We ran rev-vdW-DF2 on the band of the Si-O stretch of O bonded to Hf and Si (mixed with the Hf-O stretch of O bonded to Hf and Si; one mode per cell) at the reacting site before the step Hf-O-H* + HfCl4 → Hf-O-HfCl3* + HCl (earlier: HfCl4 binds at O-H and loses Cl as HCl, then H2O replaces the grafted group's Cl with OH, releasing HCl (three times)) on hydroxylated α-cristobalite SiO$_{2}$(101) (single silanols, 4.9 OH/nm²) (simulation cell of 1.6 nm²) (remark: not checked against measurements) and found that its infrared intensity (per cell, field normal to the surface) is 470 km/mol. When the band of the umbrella of GeH3 bonded to Sn (one mode per cell) at the reacting site after the step Ge2H6(g) → GeH3* + GeH3* (at the two atoms of one dimer (bare Si and bare Sn)) on otherwise hydrogen-saturated 2×1 silicon (001) surface (simulation cell of 2.4 nm²) is calculated with r²SCAN+rVV10 (remark: not checked against measurements; the product may have lower forms), the infrared intensity (per cell, field normal to the surface) is 68 km/mol.